## Bi2IrO6 [R3]
DFT-r2SCAN results
net magnetization: 0.0 Bohr magnetons per atom